DFT results

Mn₂Hf₃S₈ (No. 12) by hybrid DFT (HSE06) → largest on-site spin moment 4.498 μB
Li₄SrAs₂ (No. 166) by mBEEF → electron effective mass m* 0.43 m0
Fr₅RbH₂Cl₄ (No. 8), middle pair by r2SCANh → computed largest energy gap near the Fermi level 3.700 eV, computed energy of the lowest unoccupied state relative to the highest occupied state 3.700 eV
In3Au (Fm-3m) by RPA@r2SCAN (remark: doubtful: the cell and its end members may not have kept one structure) → mixing enthalpy (reference states: Au and In, both in space group Im3̄m) -9.612 meV atom⁻¹
ThCr2Si2-type RbCo₂Se₂ (100) surface (No. 139), 7.6 Å thick by r2SCAN+rVV10 → density of electronic states g(E) within roughly 0.2 eV on either side of the Fermi level 0.320 states/eV per atom, spin polarisation near the Fermi level -47.64 %, largest on-site spin moment 2.147 μB
SrCuBi (No. 187), Te_Bi defect, substituted fraction x = 1/8 by SG4 → density of electronic states g(E) within roughly 0.4 eV on either side of the Fermi level 0.311 states/eV per atom
Mg₂Hf₂Ti (No. 139), Cu_Mg defect, substituted fraction x = 1/10 by DFT (r2SCAN) → density of electronic states g(E) within roughly 0.4 eV on either side of the Fermi level 0.753 states/eV per atom
WTi₂IrO₈ (No. 35) by BLYP → E_form -2.40 eV atom⁻¹
Mo3S3SeTe2 (Cm), sheet, 2 layers by r2SCAN+rVV10 → computed electronic band gap 0.66 eV
TiNi₄P₂ (001) surface (No. 136), 5.3 Å thick by hybrid DFT (HSE06) → density of electronic states g(E) within roughly 0.2 eV on either side of the Fermi level 0.582 states/eV per atom
ScCr₂Te₄ (001) surface (No. 12), 12.2 Å thick by HSE12s → density of electronic states g(E) within roughly 0.2 eV on either side of the Fermi level 0.186 states/eV per atom, spin polarisation near the Fermi level 95.73 %, largest on-site spin moment 3.814 μB
LiNbOsSn (F-43m), (110) surface, 6.7 Å film by PET-MAD-S 1.6 (machine-learned potential) → E_surf 1.64 J m-2